Compound & Space group & Method & Electron effective mass [m₀] \\
\hline
Ag2ScAlO4 & P-3m1 & r2SCAN & 0.51 \\